- amorphous InGaZnO4 generated with a cooling rate of 3 K/ps, Zn atom (bonded to 4 O; 3.23 Å from the defect) at an O vacancy holding one H (charge -1; as H on metal; the missing O was bonded to 3 In; nearest metals In at 1.6 Å, In at 2.1 Å, In at 2.2 Å, Ga at 2.9 Å and Ga at 3.5 Å): LAK on r2SCAN geometries (remark: such values missed their lab check; a learned potential made the glass; metals trap two of the electrons, and in HSE06 such forms are almost never as stable as charge +1) nuclear quadrupole coupling constant C_Q of ⁶⁷Zn -27.1 MHz